First-principles data

Task: estimate the DFT-r2SCAN result for a neutral missing F atom (v$_{F}$) in tetragonal PdF$_{2}$ (F-rich regime).
Answer: defect formation energy without geometry optimisation 4.09 eV and change in total magnetic moment 1 μ_B

Q: What does DFT-r2SCAN give for a neutral missing Cu atom (v$_{Cu}$) in L10 NiCu (Cu-rich regime)?
A: The defect formation energy without geometry optimisation is 1.67 eV and the change in total magnetic moment is 1 μ_B.

Q: What does DFT-r2SCAN give for a neutral missing Cs atom (v$_{Cs}$) in CsBC$_{3}$ClF$_{9}$ [P2$_{1}$3] (Cs-rich regime)?
A: The defect formation energy without geometry optimisation is 6.79 eV and the change in total magnetic moment is 1 μ_B.

Q: What does r2SCAN+rVV10 give for a neutral missing Hg atom (v$_{Hg}$) in ordered Hg$_{0.125}$Cd$_{0.875}$Te [F-43m] (Hg-rich regime)?
A: The defect formation energy without geometry optimisation is 2.35 eV and the change in total magnetic moment is 0.0 μ_B.